According to DFT (PBE), the Pb3SnSeTe3 (110) surface [P4/mmm] (16.1-Å-thick slab) has an ionization potential of 4.19 eV. According to DFT (PBEsol), a film with its surfaces parallel to the (110) planes of LiAlF4 (~9 Å thick, outermost F replaced by H) has an ionization potential of 7.54 eV. At the DFT (PBEsol) level, a film with its surfaces parallel to the (110) planes of MgTe (thickness ≈ 12 Å) shows an ionization potential of 4.75 eV. According to r2SCAN meta-GGA, the scheelite-type NaReO4 (001) surface (11.5-Å-thick slab) has an ionization potential of 8.41 eV. According to DFT (PBEsol), a neutral Se vacancy in a sheet of ordered SnS1.5Se0.5 (36-atom simulation cell) has an ionization potential of 5.81 eV. According to revPBE, the hexagonal Na3Sb (10-11) surface (8.3-Å-thick slab) has an ionization potential of 2.65 eV. Measurements on Na3Sb (P63/mmc) find an ionisation energy of 3.1 eV (film, photoelectric threshold energy, photoemission threshold). At the DFT (PBEsol) level, a two-dimensional crystal of InSb3Se3Te3 (remark: doubtful) shows an ionization potential of 5.34 eV. At the DFT (PBE) level, the PbCdSTe (11-20) surface [R3m] (8.5-Å-thick slab) shows an ionization potential of 5.28 eV. According to DFT (PBE), the Li2SnN2 (10-11) surface [P-3m1] (10.1-Å-thick slab) has an ionization potential of 3.89 eV. According to DFT (PBE), the TiO2 (010) surface [Pnma] (9.4-Å-thick slab) has an ionization potential of 7.34 eV. Experimentally, TiO2 (phase not stated) has an ionisation energy of 7.3 eV. According to DFT (PBE), the β-Ge3N4 (0001) surface (7.7-Å-thick slab) has an ionization potential of 5.93 eV. At the r2SCAN meta-GGA level, the GaNbO4 (010) surface [Cmmm] (6.7-Å-thick slab) shows an ionization potential of 7.56 eV. According to DFT (PBEsol), the ordered Ga0.8Al0.2P (100) surface [I-4m2] (7.7-Å-thick slab) has an ionization potential of 5.44 eV. At the HSE06@PBE level, the m-ZrO2 (010) surface (7.9-Å-thick slab) shows an ionization potential of 4.91 eV. According to HSE06 hybrid DFT, the PbSnSSe (11-20) surface [R3m] (8.4-Å-thick slab) has an ionization potential of 4.84 eV. At the PBEsol+D3 level, the rock-salt GaN (001) surface [Fm-3m] (8.4-Å-thick slab) shows an ionization potential of 4.78 eV. As measured, GaN (P63mc) has an ionisation energy of 7.5 eV (p-type; sum of electron affinity and band gap).